Calculated properties

At the r²SCAN+U level, the (100) surface of GaCrTeO6 [P42nm] (ending in 3 O over GaCrTe) shows a surface energy of 1.5 J/m². At the r²SCAN+rVV10 level, PbO (lead(II) oxide) [P4/nmm] shows an exfoliation energy of 22.2 meV/Å², an exfoliation energy of 88 meV/atom, a layer ionisation energy of 4.97 eV and a layer electron affinity of 1.73 eV.